DFT results

| formula | space group | case | method | remark | result | observed |
|---|---|---|---|---|---|---|
| Ce4Si2O7S3 | I41/amd | - | r²SCAN | - | magnetic moment 0.00 μB per atom | - |
| BiZnPd<sub>6</sub> | P4/mmm | - | r²SCAN | - | mean Bader charge (Pd) -0.22 e; mean Bader charge (Zn) 0.56 e; mean Bader charge (Bi) 0.73 e | - |
| Zn<sub>5</sub>AgPd<sub>4</sub> | P4/mmm | - | r²SCAN | - | formation energy -0.48 eV per atom | - |
| NpMg<sub>2</sub>CaO<sub>6</sub> | R3 | - | r2SCAN+U | - | energy above hull 63 meV/atom; density 5.65 g/cm³ | - |
| AgMg<sub>3</sub>Ca<sub>4</sub> | P4/mmm | - | r²SCAN | - | bulk modulus 29 GPa | - |
| C22H18Cl2N2Pd | P-1 | - | r2SCAN+rVV10 | - | electron mass (at 12° from the normal to the ac plane) 14 m_e; electron mass (at 14° from a) 37 m_e | - |
| C18H24K2O8S2 | P-1 | - | r2SCAN+rVV10 | - | field gradient Vzz (K) -1.19 ×10²¹ V/m²; field gradient's asymmetry (K) 0.31; quadrupole coupling size (K) 1.73 MHz; highest NQR line (K) 0.879 MHz; field gradient Vzz (S) -0.59 ×10²¹ V/m²; field gradient's asymmetry (S) 0.94 | - |
| MnSeO<sub>3</sub> | P2<sub>1</sub>/c | - | r2SCAN+U shifted to the HSE06 gap | - | onset of direct absorption at 1 per μm 4.89 eV; calculated onset above band gap 0.15 eV; onset of direct absorption at 10 per μm 5.30 eV; direct absorption at 589 nm 0.00 per μm; efficiency of an ideal solar cell 0.5 μm thick by direct absorption 0.0 % | - |
| Au<sub>7</sub>Pd<sub>3</sub> | C2/m | - | r²SCAN | - | states at Fermi level with spin-orbit coupling 0.30 per eV per atom | - |
| CoFe<sub>3</sub>Hf<sub>2</sub> | R-3m | - | r²SCAN | - | resistivity times mean free path along worst axis 13.5 ×10⁻¹⁶ Ω m²; spin polarisation of current 16 % | - |
| Cm<sub>2</sub>PoO<sub>2</sub> | I4/mmm | - | r2SCAN shifted to the HSE06 gap | - | calculated onset above band gap 0.51 eV; onset of direct absorption at 10 per μm 2.49 eV; direct absorption at 589 nm 4.9 per μm; efficiency of an ideal solar cell 0.5 μm thick by direct absorption 16.8 % | - |
| ZrNb2Ga4 | I4/mmm | - | r²SCAN | - | absorption of a small sphere in water (400 to 700 nm) 12 μm²/μm³; absorption of a small sphere in water (700 to 1350 nm) 4.7 μm²/μm³ | - |
| wolframite-type VFeO<sub>4</sub> | - | - | r2SCAN+U | - | energy above hull 31 meV/atom; density 4.76 g/cm³ | VFeO4 (P-1): density 3650 kg/m³ |
| AuNi<sub>3</sub>La<sub>2</sub>As<sub>4</sub> | P-4m2 | - | r²SCAN | - | band centre from the Fermi level (filled shells, Au 5d) -5.53 eV; electrons per atom (filled shells, As 4s) 1.6; band centre from the Fermi level (filled shells, As 4s) -11.73 eV; electrons per atom (filled shells, As 4p) 3.7; band centre from the Fermi level (filled shells, As 4p) -4.10 eV | - |
| Mg8PtGe2 | C2/m | - | r²SCAN | metallic, and in good metals electrons carry most of the heat | bulk over shear modulus 2.12; longitudinal sound speed 4.68 km/s; transverse sound speed 2.52 km/s; mean sound speed 2.81 km/s; Debye temperature 310 K; minimum lattice thermal conductivity 0.74 W/(m K) | - |
| ThCoBN | P4/nmm | - | r²SCAN | - | permittivity at 633 nm (ε1) 2.9; permittivity at 633 nm (ε2) 13 | - |
| C4H2Ag2O4 | P21/c | - | r2SCAN+rVV10 | - | hole mass (at 24° from [10−1]) 3.0 m_e; hole mass (along b) 3.3 m_e; hole mass (at 17° from [101]) 4.3 m_e | - |
| BaAu2GaSn | I-4m2 | - | r²SCAN | - | formation energy -0.59 eV per atom | - |
| Ir2PdZn8 | Cmmm | - | r²SCAN | - | nearest neighbours (Ir–Zn) 2.45 Å; nearest neighbours (Pd–Zn) 2.49 Å; nearest neighbours (Zn–Zn) 2.59 Å | - |
| Mn<sub>3</sub>BaGe<sub>2</sub> | P6<sub>3</sub>/mmc | - | r²SCAN | - | bulk modulus 58 GPa | - |
| RbTiICl4 | C2/m | - | r2SCAN+rVV10 | - | quadrupole coupling size (Ti) 7.79 MHz; highest NQR line (Ti) 1.67 MHz; field gradient Vzz (I) 28.6 ×10²¹ V/m²; field gradient's asymmetry (I) 0.31; quadrupole coupling size (I) 476 MHz; highest NQR line (I) 140 MHz | - |
| UTl<sub>2</sub>KBr<sub>6</sub> | R3 | - | r2SCAN+U | - | electron density of states mass 3.9 m_e; effective density of conduction states at 300 K 1.9e+20 per cm³; distance to the next conduction band of its spin 0.05 eV; distance to the conduction bottom of the other spin 0.12 eV; hole density of states mass 19 m_e; effective density of valence states at 300 K 2e+21 per cm³ | - |
| 2H-GaCuO<sub>2</sub> | - | - | r²SCAN | - | bulk over shear modulus 2.62; longitudinal sound speed 6.47 km/s; transverse sound speed 3.25 km/s; mean sound speed 3.65 km/s; Debye temperature 490 K; minimum lattice thermal conductivity 1.5 W/(m K) | - |
| Sn<sub>2</sub>Ag<sub>6</sub>Ca | P4/mmm | 119Sn Mössbauer spectrum | r²SCAN | - | isomer shift against CaSnO3 or SnO2 (Sn) 1.87 mm/s; quadrupole splitting (Sn) -0.81 mm/s; field gradient Vzz (Sn) 9.82 ×10²¹ V/m²; field gradient's asymmetry (Sn) 0.00 | - |